## second transition state in the aqueous cleavage of the Ge-Ge bond of Ge(GeH3)(OH)2-GeH3 (a cluster model of germanium) by HF, 2 further explicit waters, etchant at 1 mol/L, direct path with no adduct; at this point: H transfer
ωB97M-V/SMD//B3LYP-D4 results
IAO atomic charge at the Ge centre: 1.40 e
IAO atomic charge on the departing Ge atom: -0.24 e

## third transition state in the aqueous cleavage of the Ge-Ge bond of Ge(GeH3)2(OH)-GeH3 (a cluster model of germanium) by HF with H3O⁺, 3 further explicit waters, etchant at 1 mol/L, its parts already together, associative path; at this point: 2 H transfers
ωB97M-V/SMD//B3LYP-D4 results
IAO atomic charge at the Ge centre: 0.95 e
IAO atomic charge on the departing Ge atom: -0.26 e